Computed values

Compound, Space group, System, Functional, Remark, Result
formation of the Cl⁺ fragment ion from gaseous AuCl(N2)⁺ by neutral loss of Au(N2), -, -, ωB97M-V//ωB97X-D3(BJ), "not checked against measurements; a ligand is only loosely held, with no true bond", reaction energy for dissociation at 0 K 6.96 eV
amorphous InGaZnO4, -, "In atom (neighbours O at 2.04, 2.04, 2.12 and 2.13 Å; nearest metal Zn at 3.08 Å; 2.44 Å from the defect) at an O vacancy (charge +1; the missing O was bonded to 2 In, 1 Ga and 1 Zn; nearest metals Zn at 2.2 Å, In at 2.2 Å, In at 2.4 Å, Ga at 2.8 Å and Zn at 3.2 Å)", LAK on r2SCAN geometries, a learned potential made the glass; it may ionize in a larger cell; this form is never the stable one in HSE06, s-like net spin within the atom's PAW radius 0.010 electrons; p contribution to the atom's net spin in its projector augmented-wave (PAW) sphere 0.005 electrons; local d spin magnetization in the PAW sphere 0.005 electrons
AlAs, "F-43m, No. 216", [110] tensile deformation with full transverse and shear relaxation, r²SCAN, not checked against measurements, engineering strain at the peak of the tensile stress–strain curve 27.5 %
non-crystalline In–Ga–Zn oxide with [In]:[Ga]:[Zn] = 3:1:2, -, "Zn atom (bonded to 4 O; 3.64 Å from the defect) at an O vacancy holding one H (charge +1; as H on metal; the missing O was bonded to 3 In and 1 Zn; nearest metals Zn at 1.8 Å, In at 2.1 Å, In at 2.5 Å, In at 2.6 Å and Zn at 3.6 Å)", HSE06 on r2SCAN geometries, such values missed their lab check; a learned potential made the glass, ⁶⁷Zn quadrupolar coupling constant C_Q -31.7 MHz
alpha-Al2O3, "R-3c, No. 167", "vacancy–N defect pair (V_Al–N_O), spin-1/2 center with charge -3 and roughly C1 symmetry", PBEsol on HSE06 geometries, -, N↑ − N↓ summed over all Al atoms 0.01 electrons; N↑ − N↓ summed over all N atoms 0.82 electrons; N↑ − N↓ summed over all O atoms 0.16 electrons
all-amorphous HfO2-on-InGa3Zn2O8 stack, -, In atom (bonded to 4 O at 2.09 to 2.36 Å and 1 In at 2.99 Å; 1.9 Å from the defect's centre; 3.5 Å into the amorphous InGa3Zn2O8 from the interface) at an O vacancy (charge 0; 4.1 Å into the amorphous InGa3Zn2O8 from the interface) in a stack, r2SCAN ΔSCF on HSE06 geometries, atoms' shifts narrowly missed their lab check; one small model of the interface; includes a wider rearrangement of the stack, core-level shift (CLS) of In 3d from its mean binding energy inside the pristine (defect-free) amorphous InGa3Zn2O8 -0.47 eV
isolated system of one neutral krypton atom and one neutral gold atom, -, lowest-lying electronic state obtained, scalar-relativistic r2SCAN, -, ε_HOMO(R = 2.4 Å) -5.24 eV; ε_HOMO(R = 2.6 Å) -5.50 eV; ε_HOMO(R = 2.8 Å) -5.72 eV; ε_HOMO(R = 3 Å) -5.90 eV
"m-Hf0.5Zr0.5O2 (001) slab in vacuum (P21/c, 6 cation layers)", -, "alternating planes of hafnium and zirconium, uptake of 1 HCl per 27 Å² cell on each face", r2SCAN+rVV10, not checked against measurements; sensitive to the arrangement of H, mean bond length of Cl bound to 1 cation (at the face with the lower vacuum level) 2.47 Å; mean Bader charge of Cl bound to 1 cation (at the face with the lower vacuum level) -0.70 e; mean d(M–O_2c) on the lower-E_vac face 1.97 Å; average Bader charge of O bonded to 2 cations at the surface with the lower vacuum level -1.25 e; mean d(M–O_3c) on the lower-E_vac face 2.07 Å; average Bader charge of O bonded to 3 cations at the surface with the lower vacuum level -1.29 e